Compound  Symmetry  System  Method  Remark  Result
Hf3Pt2PdZnIn2  -  (010) film, about 13 Å thick ({10-10} on the underlying hexagonal axes), with Cd for the outermost In  DFT (r2SCAN)  -  N(E) within ~0.2 eV of E_F 0.695 states/eV per atom
AlPt7Ge2  I4/mmm  (100) surface, film thickness 4.0 Å  DFT-PBEsol  -  N(E) within ~0.2 eV of E_F 0.611 states/eV per atom
Cu6CaAs2  P4/mmm  As(i)⁰, calculated in a cell of 36 atoms  DFT (r2SCAN)  -  N(E) within ~0.4 eV of E_F 0.306 states/eV per atom
Pt7Nb  C2/m  Nb(Pt)⁰ (next to 12 Pt), 32-atom supercell, Pt-rich conditions  SevenNet-0 (machine-learned potential)  -  energy of formation 0.56 eV
AlZrHf2  P4/mmm  Si(Al), 1-in-8 replacement  DFT-PBEsol  -  N(E) within ~0.4 eV of E_F 0.810 states/eV per atom
Ga2CuPS2  I-4m2  -  PET-OMAD-S (machine-learned potential)  -  bulk modulus B_0 81 GPa
Al2InPSb2  P3m1  -  hybrid DFT (HSE06)  -  a-axis lattice constant 4.276 Å; unit cell dimension c 10.60 Å; calculated density 4.386 g cm⁻³; average nearest-neighbor distance ⟨d_NN⟩ 2.596 Å; minimum interatomic distance 2.548 Å
Zn3CdMgTe5  Cm  (010) surface, film thickness 8.8 Å  DFT-PBEsol  -  surface energy per unit area 0.30 J m⁻²
cubic perovskite NbBaO3  -  La(Nb), 1-in-7 replacement  hybrid DFT (HSE06)  -  substitution energy -0.93 eV
Zr2TaRh  P4/mmm  (110) surface, 7.0 Å film  hybrid DFT (HSE06)  doubtful: it includes the strain energy of another functional's geometry  surface energy per unit area 2.07 J m⁻²
In7MgSr2  P-4m2  Ar(i)⁰, 30-atom host supercell, chemical potentials taken from the elemental phases  DFT (r2SCAN)  -  energy of formation 3.09 eV
HgCd2MgTe4  R3m  (11-20) surface, film thickness 9.2 Å  HISS  doubtful: it includes the strain energy of another functional's geometry  surface energy per unit area 0.27 J m⁻²
VTiSi4  C2/m  Va(Ti)⁰, calculated in a cell of 36 atoms  hybrid DFT (HSE06)  -  N(E) within ~0.4 eV of E_F 0.258 states/eV per atom
ZnRu7Si8  Cmmm  middle pair  DFT (r2SCAN)  -  N(E) within ~0.4 eV of E_F 0.226 states/eV per atom; E_int of the pair (< 0 for attraction) -0.134 eV
Cd2Ge2PAs3  C2  -  DFT (r2SCAN)  -  ΔE_f -0.15 eV/atom
Zn8Cu3Ca3  C2/m  Va(Cu)⁰ (4-fold site), 28-atom host supercell, chemical potentials taken from the elemental phases  optB88-vdW  doubtful: it includes the strain energy of another functional's geometry  energy of formation 0.85 eV